Compound & Case & Functional & Result \\
\hline
4H-silicon carbide & (N_C + As_Si) complex, 4H polytype, charge +1, spin 1/2, on the hexagonal site of C and the quasi-cubic site of Si, about Cs symmetry, nucleus: As with 3 C at 1.92 Å, part of the defect and with the most spin & HSE06 hybrid DFT & eQV_zz/h at the ⁷⁵As nucleus -24.9 MHz; quadrupole asymmetry parameter 0.30; integrated spin magnetization in the atom's Voronoi volume 0.388 electrons; PAW-sphere s spin population of the atom 0.081 electrons; p contribution to the site's PAW-sphere spin magnetisation 0.217 electrons; integrated d spin density inside the atomic PAW sphere -0.002 electrons \\
gallium arsenide & (Va_Ga + O_As) complex, charge 0, spin 1, about Cs symmetry, nucleus: As with 4 Ga at 2.45 to 2.48 Å, 4.13 Å from the atom with the most spin, mean of 2 alike & HSE06 hybrid DFT & eQV_zz/h at the ⁷⁵As nucleus 15.7 MHz; quadrupole asymmetry parameter 0.44; integrated spin magnetization in the atom's Voronoi volume 0.038 electrons; PAW-sphere s spin population of the atom 0.002 electrons; p contribution to the site's PAW-sphere spin magnetisation 0.021 electrons \\